First-principles data

compound	case	functional	surface-normal KE of Cl (t = 10.27 fs) [eV]	surface-normal KE of Cl (t = 22.81 fs) [eV]	surface-normal KE of Cl (t = 38.21 fs) [eV]	surface-normal KE of Cl (t = 55.81 fs) [eV]	surface-normal KE of Cl (t = 80.01 fs) [eV]
Si(111), with one H on each top Si atom, then modified (H replaced by Cl: 2.6 per nm²)	recoil ejection of Cl from the surface, kick along the outward normal to the Cl atom, which has 1 Cl-Si bond to the surface and is outermost, 1.15 nm² cell at 0 K, one trajectory after a recoil of 4.929 eV	r2SCAN molecular dynamics	3.96	2.63	1.59	0.97	0.67